First-principles data

According to PBEsol+D3(BJ), SrP6 [Fddd, no. 70] (remark: without LO-TO splitting) has a top optical phonon of 422 cm-1.
According to r²SCAN+D3(BJ), C22H24Se4 [P-1] has an energy of formation of -0.04 eV/atom.
At the MS0 level, CdSnCl6 [R-3, no. 148] shows a volume of 25.4 Å³/atom.
According to GGA-PBEsol, SnGe7C2 [I-4m2, no. 119] (under uniaxial strain of +1.5% in the [100] direction, other dimensions fixed) (remark: doubtful) has a density of states within about 0.2 eV of the Fermi level of 0.174 states/eV per atom.
At the GGA-PBEsol level, SrPb2Sb2 [R-3m, no. 166] shows an energy of formation of -0.42 eV/atom.
At the HISS level, LiLa2FeO6 [R-3] (+1.5% uniaxial strain along [0001]) (remark: not the ground state) shows a hole mass (harmonic mean over directions) of 1.552 m_e and a largest spin moment on one atom of 2.825 μB.
According to HSE, Au2CuSnTe4 [I-42m] (remark: without LO-TO splitting) has a top optical phonon of 176 cm-1.
According to HSE, InGaZnO4 [R3m] (remark: doubtful: it includes the strain energy of another functional's geometry) has an energy of formation of -1.73 eV/atom.